Calculated properties

* Mo6 Ni1 Rh1 (Pm-3), -1% biaxial strain in the (110) plane: DFT (LDA) density of states N(E) averaged over approximately E_F ± 0.2 eV 1.229 states/eV per atom
* GeSi3C4 (R3m): DFT (LDA) density of states N(E) averaged over approximately E_F ± 0.2 eV 0.096 states/eV per atom